Calculated properties

formula, symmetry, case, method, remark, result
gas-phase reaction CF2C(OH)CHC(CF3)OH → CF2C(O)CHC(CF3)OH + H, -, -, r²SCAN+rVV10//PBE0-D3(BJ), not checked against measurements, reaction enthalpy at 298 K 267.2 kJ/mol
single Nb atom on freestanding 1T-SnS2 monolayer with two S vacancies at nearest sites on opposite faces, -, at the transition state for passing through, r²SCAN+rVV10, -, deformation energy of the sheet 4.40 eV
amorphous indium gallium zinc oxide with an atomic ratio of In:Ga:Zn = 5:1:3, -, "Ga atom (bonded to 4 O; 3.20 Å from the defect) at interstitial H (charge +1; as a hydroxyl; nearest metals Ga at 2.3 Å, In at 2.5 Å, Ga at 2.8 Å, In at 2.9 Å and Zn at 3.0 Å)", DFT-r2SCAN, "not checked against measurements; a learned potential made the glass; includes a lasting rearrangement of the glass; without the cell's charged background, about 0.2 eV higher per unit of positive charge; with the core hole its sign may differ", initial-state Ga 1s binding-energy shift (relative to its element's mean in the defect-free film) 0.12 eV; initial-state Ga 1s binding-energy shift (relative to the same atom without the defect) 0.12 eV
a 3-atom Nb cluster on bare GaN(10-10), -, "lowest form found, unreacted with the surface", DFT-PBEsol, the same calculation in r2SCAN+rVV10 missed its lab check; the program warned about an electronic state; the flat form isn't level, binding energy per atom against free atoms (positive if bound) 5.89 eV
fluorinated α-Al2O3(0001) with 15.3 F/nm², -, "ligand transfer F* + Ga(NMe2)3 → NMe2* + GaF(NMe2)2, which hands NMe2 to a top Al atom (originally bonded to 3 O and 3 F), 1.37 nm² cell", r²SCAN+rVV10, a surface atom is also pulled from its site; the product has a lower form, length of the new N-Al bond in the product 1.74 Å
"magnesium and molybdenum co-doped HfO2, monoclinic P21/c polymorph, 3.12% and 3.12% of cation sites respectively", -, "stress-free, one quasi-random Hf30MgMoO64 cell", r²SCAN+rVV10, not checked against measurements, mean optical permittivity 4.70
amorphous indium gallium zinc oxide with an atomic ratio of In:Ga:Zn = 1:1:2, -, "Ga atom (bonded to 4 O; 3.47 Å from the defect) at an O vacancy (charge 0; the missing O was bonded to 2 In and 1 Ga; nearest metals Ga at 1.5 Å, In at 1.7 Å, In at 2.2 Å, Ga at 3.3 Å and Ga at 3.5 Å)", DFT-r2SCAN, such values missed their lab check; a learned potential made the glass, quadrupole coupling C_Q of ⁷¹Ga -10.3 MHz; field-gradient asymmetry η 0.24
zero-bias junction of w-Zn0.67Mg0.33O(0001) with N-terminated HfN(111) on both sides, -, "8 cation planes thick, ordered alloy with zigzag chains of the rarer cation, rock-salt HfN strained to fit the film, abrupt single-domain model, at the interface that the polarization points away from", r²SCAN+rVV10, not checked against measurements; an electrode reconstructed, areal density of contacts from the film's O to the electrode's Hf 11.0 per nm²; shortest length of contacts from the film's O to the electrode's Hf 2.20 Å; mean length of contacts from the film's O to the electrode's Hf 2.26 Å; areal density of contacts from the film's Zn to the electrode's Hf 7.3 per nm²; shortest length of contacts from the film's Zn to the electrode's Hf 2.95 Å; mean length of contacts from the film's Zn to the electrode's Hf 2.95 Å
hexagonal La2O3, P-3m1, "K on La's site, with the pure elements as reservoirs", r²SCAN with HSE06 band edges, not checked against measurements, formation energy with Fermi level in mid gap 5.33 eV; most stable charge with Fermi level in mid gap -2 e
SiH4(ads) on Rh(111) at a preadsorbed hfac coverage of 1.3 nm⁻², -, "1.57 nm² cell, hfac: hexafluoroacetylacetonate", RPBE//rev-vdW-DF2, "the same calculation in rev-vdW-DF2 missed its lab check on clean surfaces; an adsorbed state may be short-lived; only a state on top of the layer, and a chemisorbed one may have been missed; it may split as it lands", adsorption energy (negative if bound) 0.08 eV
pristine RuO2(110), -, "ordered monolayer of the sulfonic acid C12H26O3S (R-SO3H → RSO3* + H*, R = dodecyl, H* on a surface anion)", BEEF-vdW on rev-vdW-DF2 geometries, "this kind of calculation missed its lab check; r2SCAN+rVV10's magnetism here may be an artefact; at one density or more, not every molecule is bonded to the surface; at one density or more, protons moved, so the layer isn't quite the equation's product; at one density or more, without spin, though the layer may be magnetic", "packing density with the lowest energy per molecule (out of 2.55, 3.4 and 5.1) 2.55 molecules/nm²"
amorphous In-Zn-O with In:Zn = 1:3, -, "Zn atom (bonded to 4 O at 1.88 to 2.02 Å), defect-free, quenched sample 5", DFT-r2SCAN, such values missed their lab check; a learned potential made the glass, quadrupole coupling C_Q of ⁶⁷Zn 23.9 MHz; field-gradient asymmetry η 0.45
h-BN, P63/mmc, "C on N's site next to a vacancy of N, at the measured lattice, charge +1, spin 1/2, about Cs symmetry", PBEsol on HSE06 geometries, -, net spin on all the B atoms 0.14 electrons; net spin on all the C atoms 0.48 electrons; net spin on all the N atoms 0.37 electrons
tetragonal (P42/nmc) Hf0.5Zr0.5O2, -, "clamped to the polar phase's (101) plane at +3% biaxial strain, in its own lowest orientation, one quasi-random Hf16Zr16O64 cell", DFT-PBEsol, "the same calculation in r2SCAN+rVV10 missed its lab check; the tetragonal cell is distorted, and is tetragonal only on average", energy relative to the polar Pca21 film 6.7 meV per formula unit
amorphous In-Ga-O with In:Ga = 1:5, -, O atom (of those within 4 Å) whose 1s level changes most at interstitial H (charge -1), r²SCAN ΔSCF, "not checked against measurements; a learned potential made the glass; without the cell's charged background, about 0.2 eV higher per unit of positive charge; some sites include a lasting rearrangement of the glass; most sites probably have a lower form", "core-level O 1s binding-energy shift (relative to its element's mean in the defect-free film, mean over 32 sites) -0.31 eV; core-level O 1s binding-energy shift (relative to its element's mean in the defect-free film, lowest of 32 sites) -1.20 eV; core-level O 1s binding-energy shift (relative to its element's mean in the defect-free film, highest of 32 sites) 0.54 eV; core-level O 1s binding-energy shift (relative to its element's mean in the defect-free film, mean over the 14 sites where it's bonded to 3 Ga) -0.16 eV; core-level O 1s binding-energy shift (relative to its element's mean in the defect-free film, mean over the 3 sites where it's bonded to 2 In and 1 Ga) -0.50 eV; core-level O 1s binding-energy shift (relative to its element's mean in the defect-free film, mean over the 8 sites where it's bonded to 1 In and 2 Ga) -0.43 eV"
H interstitial in amorphous In-Si-Zn-O (In:Si:Zn = 3:1:2), -, 145-atom sample no. 4, DFT-HSE06, a learned potential made the glass; not checked against measurements; the RPA puts such levels lower in energy, "transition level below conduction band (+1/-1, between each charge's most stable site, counting only the hydride at -1) -0.69 eV; transition level below conduction band (+1/-1, between each charge's most stable site) -0.48 eV"